Simulation summary

Within ωB97M-V/SMD//B3LYP-D4 with no outer waters, [InCl(H2O)5]²⁺(aq) (octahedral, S = 0) is found to have an intrinsic atomic orbital charge on In of 1.57 e, an intrinsic atomic orbital charge on the Cl ligand of -0.50 e, a mean intrinsic atomic orbital charge per water ligand of 0.19 e and an intrinsic atomic orbital charge on the most positive H of 0.447 e. Within ωB97M-V/SMD//B3LYP-D4 with no outer waters, [In(C7H6N2)(H2O)5]³⁺(aq) (octahedral, singlet, ligand bound by 1 ring N, protonated at ring N; ligand, in any protonation state: benzimidazole) is found to have an intrinsic atomic orbital charge on In of 1.69 e, an intrinsic atomic orbital charge on the benzimidazole ligand of 0.34 e, a mean intrinsic atomic orbital charge per water ligand of 0.19 e and an intrinsic atomic orbital charge on the most positive H of 0.447 e. [InF5(H2O)]2− in water (octahedral, S = 0) was studied in ωB97M-V/SMD//B3LYP-D4 with no outer waters, where its intrinsic atomic orbital charge on In equals 1.64 e, its mean intrinsic atomic orbital charge per F ligand equals -0.75 e, its intrinsic atomic orbital charge on the water ligand equals 0.13 e and its intrinsic atomic orbital charge on the most positive H equals 0.430 e. [In(C3H6NO2)(H2O)4]²⁺(aq) (octahedral, singlet, ligand bound by 1 amine N and 1 carboxyl O; ligand, in any protonation state: L-alaninate) was studied in ωB97M-V/SMD//B3LYP-D4 with no outer waters, where its intrinsic atomic orbital charge on In equals 1.68 e, its intrinsic atomic orbital charge on the L-alaninate ligand equals -0.43 e, its mean intrinsic atomic orbital charge per water ligand equals 0.19 e and its intrinsic atomic orbital charge on the most positive H equals 0.447 e.